Simulation summary

r2SCAN ΔSCF on r2SCAN+rVV10 geometries run on a-HfO2 (6.7 OH/nm²), surface Hf atom (bonded to 6 O, and to 2 O of the adsorbate; 3.1 Å below the adsorbate-free surface's top heavy atom) beside reacted CF3COOH (split into C2F3O2 (on Hf) and H (on O)), adsorbed at an areal density of 0.84/nm² (remark: its lab check passed, but had no case like this; one small patch, and a learned potential made the glass; its calibration, in a metal, may not carry over; other products may be lower; less sure for a transition metal in a compound) finished: binding energy Eb of the hafnium 4f7/2 level with respect to the vacuum level of the surface without adsorbates (calibrated to one measured line) = 21.01 eV
r2SCAN ΔSCF on r2SCAN+rVV10 geometries run on α-cristobalite SiO2 (101) with silanol number αOH = 4.9 nm⁻² (single silanols), Hf atom (in C6H21HfN3O4Ta; bonded to 3 N and O) of the adsorbed product of the step Ta-O-H* + Hf(NMe2)4 → Ta-O-Hf(NMe2)3* + HNMe2 (earlier: TaCl5 binds at O-H and loses Cl as HCl, then H2O replaces the grafted group's Cl with OH, releasing HCl (four times)), adsorbed at an areal density of 0.61/nm² (remark: its lab check passed, but had no case like this; its calibration, in a metal, may not carry over; the product may have lower forms; less sure for a transition metal in a compound) finished: binding energy Eb of the hafnium 4f7/2 level with respect to the vacuum level of the surface without adsorbates (calibrated to one measured line) = 20.63 eV